Calculated properties

Compound; Space group; Case; Method; Density of states within about 0.4 eV of the Fermi energy [states/eV per atom]
Ta2PdSe6; C2/m; P substituting for Se (site 2 of 3), 1 in 18; rVV10; 0.283
MgY2Ni; P4/mmm; -; DFT (r2SCAN); 0.701
Ba₃Pb₅; Cmcm, orthorhombic; -; DFT (r2SCAN); 0.467
Pt₅PbSi; P4/mmm, tetragonal; aluminum substituting for silicon, sublattice concentration 1/4; r2SCAN+rVV10+SOC; 0.302
Zr2Ti5NiSi8; Pm; neutral Si vacancy (site 1 of 8), 32-atom cell; DFT (r2SCAN); 0.546
Mg₂In₉Bi; P4/mmm, tetragonal; -; DFT-PBEsol; 0.429
Pd₉NiIn₂; P4/mmm, tetragonal; -; hybrid DFT (HSE06); 0.436
Sc₄IrZn₃; P4/mmm, tetragonal; -; HISS; 0.430
In3AlAsSb3; P3m1; P substituting for As, 1 in 4; DFT (r2SCAN); 0.049
Au₈Ag₃Ga₂; Cmmm, orthorhombic; -; r2SCAN-L; 0.313
Y₃GaN; R-3m, rhombohedral; -; DFT (LDA); 0.367
L10 NbIr; -; sodium substituting for iridium, sublattice concentration 1/16; SOGGA; 0.763